Calculations on an O atom (bonded to 1 In, 1 Ga and 1 Zn; 3.74 Å from the defect) at an O vacancy (charge +2; the missing O was bonded to 1 In and 3 Zn; nearest metals Zn at 2.2 Å, In at 2.2 Å, Zn at 2.4 Å, Zn at 2.5 Å and Zn at 3.3 Å) in non-crystalline InGaZnO4 with LAK on r²SCAN geometries (remark: such values missed their lab check; a learned potential made the glass) yield an oxygen-17 quadrupolar coupling C_Q of 4.17 MHz.
With DFT-r2SCAN, we obtain for an O atom (bonded to 3 In and 1 Ga; 3.75 Å from the defect) at an O vacancy holding one H (charge +1; as H on metal; the missing O was bonded to 3 In and 1 Zn; nearest metals In at 2.0 Å, In at 2.2 Å, Zn at 2.3 Å, In at 2.4 Å and Zn at 3.2 Å) in amorphous In-Ga-Zn-O (In:Ga:Zn = 4:1:1) (remark: such values missed their lab check; a learned potential made the glass) an oxygen-17 quadrupolar coupling C_Q of 2.19 MHz and a η (EFG) of 0.46.
Calculations on an O atom (bonded to 2 In and 2 Zn at 1.91 to 2.21 Å) in amorphous In-Ga-Zn oxide (In:Ga:Zn = 10:1:1) (defect-free, quenched sample 2) with HSE06 on r²SCAN geometries (remark: such values missed their lab check; a learned potential made the glass) yield an oxygen-17 quadrupolar coupling C_Q of 2.99 MHz.
With LAK on r²SCAN geometries, we obtain for an O atom (bonded to 4 In; 3.39 Å from the defect) at interstitial H (charge +1; as a hydroxyl; nearest metals In at 2.7 Å, In at 2.8 Å, In at 3.1 Å, In at 3.2 Å and In at 3.2 Å) in amorphous In2O3 (remark: such values missed their lab check; a learned potential made the glass; includes a lasting rearrangement of the glass) an oxygen-17 quadrupolar coupling C_Q of 2.71 MHz.
Calculations on an O atom (bonded to 2 In and 2 Ga; 3.62 Å from the defect) at interstitial H (charge -1; as a hydroxyl; nearest metals Ga at 2.4 Å, Ga at 2.4 Å, Ga at 2.6 Å, In at 2.9 Å and In at 3.1 Å) in amorphous indium gallium oxide with an atomic In:Ga ratio of 1:1 with DFT-r2SCAN (remark: such values missed their lab check; a learned potential made the glass; it may ionize in a larger cell; metals trap two of the electrons, and in HSE06 such forms are almost never as stable as charge +1; includes a lasting rearrangement of the glass) yield an oxygen-17 quadrupolar coupling C_Q of 0.73 MHz and a η (EFG) of 0.79.
With LAK on r²SCAN geometries, we obtain for an O atom (bonded to 3 Ga at 1.86 to 2.00 Å) in non-crystalline Ga2O3 (defect-free, quenched sample 1) (remark: such values missed their lab check; a learned potential made the glass) an oxygen-17 quadrupolar coupling C_Q of 6.03 MHz.
Calculations on an O atom (bonded to 3 In and 1 Zn; 2.73 Å from the defect) at an O vacancy holding one H (charge -1; as H on metal; the missing O was bonded to 3 In and 1 Zn; nearest metals Zn at 1.9 Å, In at 2.2 Å, In at 2.6 Å, In at 3.1 Å and Zn at 3.7 Å) in amorphous In-Ga-Zn-O (In:Ga:Zn = 1:1:2) with HSE06 on r²SCAN geometries (remark: such values missed their lab check; a learned potential made the glass; metals trap two of the electrons, and in HSE06 such forms are almost never as stable as charge +1; includes a lasting rearrangement of the glass) yield an oxygen-17 quadrupolar coupling C_Q of 4.69 MHz.
With DFT-r2SCAN, we obtain for an O atom (bonded to 2 In and 2 Ga at 1.93 to 2.27 Å) in amorphous In-Ga-Zn-O (In:Ga:Zn = 3:1:1) (defect-free, quenched sample 1) (remark: such values missed their lab check; a learned potential made the glass) an oxygen-17 quadrupolar coupling C_Q of 2.61 MHz and a η (EFG) of 0.61.
Calculations on an O atom (bonded to 1 In and 2 Ga at 1.90 to 2.12 Å) in amorphous In-Ga oxide (In:Ga = 3:1) (defect-free, quenched sample 1) with r²SCAN with semicore states (remark: such values missed their lab check; a learned potential made the glass) yield an oxygen-17 quadrupolar coupling C_Q of 4.70 MHz.
Calculations on an O atom (bonded to 4 Zn; 3.76 Å from the defect) at interstitial H (charge -1; as a hydroxyl; nearest metals Zn at 2.2 Å, Zn at 2.3 Å, Zn at 2.4 Å, Zn at 2.6 Å and In at 2.8 Å) in amorphous In-Zn oxide (In:Zn = 1:3) with DFT-r2SCAN (remark: such values missed their lab check; a learned potential made the glass; it may ionize in a larger cell; metals trap two of the electrons, and in HSE06 such forms are almost never as stable as charge +1) yield an oxygen-17 quadrupolar coupling C_Q of 2.24 MHz and a η (EFG) of 0.45.
Calculations on an O atom (bonded to 1 Ga and 2 Zn at 1.85 to 1.94 Å) (the higher in coupling of 2 such) in amorphous In-Ga-Zn oxide (In:Ga:Zn = 1:3:6) (defect-free, quenched sample 3) with HSE06 on r²SCAN geometries (remark: such values missed their lab check; a learned potential made the glass) yield an oxygen-17 quadrupolar coupling C_Q of 5.96 MHz.
With DFT-r2SCAN, we obtain for an O atom (bonded to 3 Ga; 3.96 Å from the defect) at interstitial H (charge -1; as a hydroxyl; nearest metals Ga at 2.3 Å, In at 2.5 Å, In at 2.7 Å, In at 2.9 Å and Zn at 3.2 Å) in amorphous In-Ga-Zn-O (In:Ga:Zn = 2:2:1) (remark: such values missed their lab check; a learned potential made the glass; metals trap two of the electrons, and in HSE06 such forms are almost never as stable as charge +1) an oxygen-17 quadrupolar coupling C_Q of 5.12 MHz and a η (EFG) of 0.18.
Calculations on an O atom (bonded to 2 In and 1 Ga; 3.33 Å from the defect) at an O vacancy (charge +2; the missing O was bonded to 1 In and 2 Ga; nearest metals Ga at 2.6 Å, In at 2.7 Å, Ga at 3.1 Å, Ga at 3.3 Å and Zn at 3.4 Å) in amorphous In-Ga-Zn-O (In:Ga:Zn = 1:4:1) with HSE06 on r²SCAN geometries (remark: such values missed their lab check; a learned potential made the glass; includes a lasting rearrangement of the glass) yield an oxygen-17 quadrupolar coupling C_Q of 6.15 MHz.
Calculations on an O atom (bonded to 1 In, 2 Ga and 1 Zn; 2.82 Å from the defect) at an O vacancy (charge 0; the missing O was bonded to 2 In, 1 Ga and 1 Zn; nearest metals Zn at 1.7 Å, Ga at 1.7 Å, In at 2.6 Å, In at 3.0 Å and In at 3.7 Å) in amorphous In-Ga-Zn-O (In:Ga:Zn = 3:2:1) with HSE06 on r²SCAN geometries (remark: such values missed their lab check; a learned potential made the glass) yield an oxygen-17 quadrupolar coupling C_Q of 1.95 MHz.
With HSE06 on r²SCAN geometries, we obtain for an O atom (bonded to 3 In and 1 Zn at 2.00 to 2.33 Å) in amorphous In-Ga-Zn-O (In:Ga:Zn = 3:1:2) (defect-free, quenched sample 3) (remark: such values missed their lab check; a learned potential made the glass) an oxygen-17 quadrupolar coupling C_Q of -2.25 MHz.
Calculations on an O atom (bonded to 2 In and 2 Zn; 3.59 Å from the defect) at an O vacancy holding two H (charge +2; as one H on metal and a hydroxyl; the missing O was bonded to 3 In and 1 Ga; nearest metals Ga at 1.8 Å, In at 2.3 Å, In at 2.5 Å, In at 2.5 Å and Ga at 3.6 Å) in amorphous In-Ga-Zn-O (In:Ga:Zn = 2:1:2) with HSE06 on r²SCAN geometries (remark: such values missed their lab check; a learned potential made the glass; the sign means little, as η is near 1) yield an oxygen-17 quadrupolar coupling C_Q of 2.11 MHz.
Calculations on an O atom (neighbours Zn at 2.00 Å (which has 3 O), In at 2.09 Å (5 O), Zn at 2.17 Å (5 O), Zn at 2.19 Å (4 O); 2.9 Å from the defect) at an O vacancy (charge 0; the missing O was bonded to 2 In and 2 Zn; nearest metals In at 1.6 Å, Zn at 1.8 Å, Zn at 2.1 Å, In at 2.3 Å and Ga at 3.7 Å) in amorphous In-Ga-Zn-O (In:Ga:Zn = 5:1:6) with HSE06 on r²SCAN geometries (remark: such values missed their lab check; a learned potential made the glass) yield an oxygen-17 quadrupolar coupling C_Q of 5.31 MHz and a η (EFG) of 0.48.
Calculations on an O atom (bonded to 1 In and 2 Ga; 2.36 Å from the defect) at interstitial H (charge -1; as a hydroxyl; nearest metals Zn at 2.4 Å, Zn at 2.4 Å, Ga at 3.1 Å, In at 3.4 Å and Ga at 3.4 Å) in amorphous In-Ga-Zn-O (In:Ga:Zn = 1:1:4) with LAK on r²SCAN geometries (remark: such values missed their lab check; a learned potential made the glass; metals trap two of the electrons, and in HSE06 such forms are almost never as stable as charge +1) yield an oxygen-17 quadrupolar coupling C_Q of 4.12 MHz.
Calculations on an O atom (bonded to 3 In and 1 Zn; 2.28 Å from the defect) at interstitial H (charge +1; as a hydroxyl; nearest metals Zn at 2.5 Å, In at 2.6 Å, In at 2.6 Å, Zn at 2.6 Å and Zn at 2.9 Å) in amorphous indium zinc oxide with an atomic In:Zn ratio of 1:1 with DFT-r2SCAN (remark: such values missed their lab check; a learned potential made the glass; includes a lasting rearrangement of the glass) yield an oxygen-17 quadrupolar coupling C_Q of -1.93 MHz and a η (EFG) of 0.88.
With HSE06 on r²SCAN geometries, we obtain for an O atom (bonded to 2 In and 2 Ga; 3.62 Å from the defect) at interstitial H (charge +1; as a hydroxyl; nearest metals Ga at 2.3 Å, In at 2.5 Å, Ga at 2.7 Å, Ga at 2.8 Å and In at 3.1 Å) in amorphous indium gallium oxide with an atomic In:Ga ratio of 1:2 (remark: such values missed their lab check; a learned potential made the glass) an oxygen-17 quadrupolar coupling C_Q of 2.56 MHz.
With HSE06 on r²SCAN geometries, we obtain for an O atom (bonded to 1 In and 2 Ga at 1.84 to 2.09 Å) in amorphous In-Ga-Zn-O (In:Ga:Zn = 4:2:3) (defect-free, quenched sample 6) (remark: such values missed their lab check; a learned potential made the glass) an oxygen-17 quadrupolar coupling C_Q of 5.40 MHz.
Calculations on an O atom (bonded to 3 Ga; 2.77 Å from the defect) at interstitial H (charge -1; as a hydroxyl; nearest metals Ga at 2.4 Å, Ga at 2.6 Å, Ga at 2.6 Å, Ga at 2.8 Å and Zn at 2.8 Å) in amorphous Ga-Zn oxide (Ga:Zn = 5:1) with HSE06 on r²SCAN geometries (remark: such values missed their lab check; a learned potential made the glass; it may ionize in a larger cell; metals trap two of the electrons, and in HSE06 such forms are almost never as stable as charge +1; includes a lasting rearrangement of the glass; the sign means little, as η is near 1) yield an oxygen-17 quadrupolar coupling C_Q of 3.83 MHz.
Calculations on an O atom (bonded to 1 Ga and 3 Zn; 2.93 Å from the defect) at an O vacancy (charge +2; the missing O was bonded to 1 Ga and 2 Zn; nearest metals Zn at 2.3 Å, Zn at 2.6 Å, Zn at 2.7 Å, Zn at 2.7 Å and Ga at 3.1 Å) in amorphous gallium zinc oxide with an atomic Ga:Zn ratio of 1:5 with HSE06 on r²SCAN geometries (remark: such values missed their lab check; a learned potential made the glass; includes a lasting rearrangement of the glass) yield an oxygen-17 quadrupolar coupling C_Q of -3.04 MHz.
With LAK on r²SCAN geometries, we obtain for an O atom (bonded to 3 In and 1 Zn; to 3 In without the defect; 3.48 Å from the defect) at interstitial H (charge -1; as a hydroxyl; nearest metals Zn at 2.5 Å, Zn at 2.6 Å, Ga at 2.7 Å, In at 2.8 Å and Ga at 3.0 Å) in amorphous In-Ga-Zn-O (In:Ga:Zn = 2:1:1) (remark: such values missed their lab check; a learned potential made the glass; the structure isn't a minimum in HSE06; metals trap two of the electrons, and in HSE06 such forms are almost never as stable as charge +1; includes a lasting rearrangement of the glass; the sign means little, as η is near 1) an oxygen-17 quadrupolar coupling C_Q of -3.17 MHz.
Calculations on an O atom (bonded to 4 Zn; 3.89 Å from the defect) at interstitial H (charge -1; as a hydroxyl; nearest metals Ga at 2.4 Å, Ga at 2.5 Å, Zn at 2.5 Å, Ga at 2.7 Å and Ga at 2.9 Å) in amorphous gallium zinc oxide with an atomic Ga:Zn ratio of 1:1 with LAK on r²SCAN geometries (remark: such values missed their lab check; a learned potential made the glass; metals trap two of the electrons, and in HSE06 such forms are almost never as stable as charge +1; includes a lasting rearrangement of the glass; the sign means little, as η is near 1) yield an oxygen-17 quadrupolar coupling C_Q of 1.49 MHz.
Calculations on an O atom (bonded to 2 Ga and 1 Zn; 2.96 Å from the defect) at interstitial H (charge +1; as a hydroxyl; nearest metals Ga at 2.5 Å, Ga at 2.6 Å, In at 2.9 Å, In at 3.3 Å and Zn at 3.5 Å) in amorphous In-Ga-Zn oxide (In:Ga:Zn = 1:3:2) with LAK on r²SCAN geometries (remark: such values missed their lab check; a learned potential made the glass; the sign means little, as η is near 1) yield an oxygen-17 quadrupolar coupling C_Q of 4.49 MHz.